Computed values

We ran r2SCAN+rVV10 on Ca2IrAl (space group R3m) and found that its unscreened Drude plasma frequency ħω_p is 3.90 eV, its lowest bulk plasmon energy is 8.80 eV, its solar absorptance at zero transmittance is 41 %, its luminous transmittance of a 10 nm thick film is 34 %, its width of the hyperbolic region is 0.00 eV and its mean interband ε″ (800–2500 nm) is 26.